## Al2YLuO6 in P4/mmm, No. 123, pressure: 16 GPa
PBEsol results
hole mass (harmonic mean over directions): 0.706 m_e